Simulation summary

compound; space group; case; method; NH3 adsorption energy from a machine learning potential (structure relaxed with that potential, not DFT) [eV]
CaCu3Mn2Ru2O12; Pn-3, No. 201; (110) face, slab: large; learned potential, on a structure that it relaxed and DFT didn't; -1.83